DFT results

At the r²SCAN level, amorphous In_2Ga_2Zn_1O_x (remark: a learned potential made the glass) shows a share of O atoms that are 3-coordinate of 60 %, a share of O atoms that are 4-coordinate of 40 % and a share of O atoms that are 5-coordinate of 1 %. According to r²SCAN, amorphous In-Mg-O (In:Mg = 5:1) (remark: a learned potential made the glass; not checked against measurements) has a share of O atoms that are 3-coordinate of 16 %, a share of O atoms that are 4-coordinate of 81 % and a share of O atoms that are 5-coordinate of 2 %.